First-principles data

Task: estimate the DFT (r2SCAN) result for Be2SnGeP4 [I-42m, No. 121].
Answer: bulk modulus K 86 GPa

Task: estimate the DFT (r2SCAN) result for Mg4Nb2O9 [P-3c1, No. 165].
Answer: bulk modulus K 160 GPa

Q: What does DFT (r2SCAN) give for Fe3Co4 [R-3, No. 148]?
A: The bulk modulus K is 200 GPa.

Task: estimate the r2SCAN+rVV10 result for Ir4Sb9As3 [R3, No. 146].
Answer: bulk modulus K 119 GPa